First-principles data

Crystal; Space group; Method; Remark; Result
rubidium titanyl arsenate; Pna2₁, #33; HSE06+D3; -; calculated least direct gap 4.96 eV
naquite (iron monosilicide); -; r²SCAN; the same as without the splitting, since it is a metal in r²SCAN; highest phonon at Γ with LO-TO splitting 457 cm⁻¹
BaLa2In2S7; Pbam; GGA-PBEsol; -; "lattice constant a 11.486 Å; lattice constant c 4.045 Å"
KEuGeS4; P21; BLYP; -; net moment 0.86 μB per atom